We ran r2SCAN with semicore states on an In atom (bonded to 6 O at 2.02 to 2.37 Å) in amorphous InGaZnO₄ quenched at 270 K/ps (defect-free, melt-quenched sample 3) (remark: such values missed their lab check, which had only other elements; a learned potential made the glass) and found that its indium-115 quadrupolar coupling C_Q is -243 MHz.